bare Cu(110), Cl atom (in Cl4Mo; bonded to Mo, and to 2 Cu of the surface; one of 2 alike) of the adsorbed product of the step MoCl5 → MoCl4* + Cl*, coverage 0.93 per nm² | r²SCAN ΔSCF on r²SCAN+rVV10 geometries (remark: its lab check passed, but had no case like this; the product may have lower forms) | core-level Cl 2p3/2 binding energy (from the Fermi level, calibrated to one measured line) 198.83 eV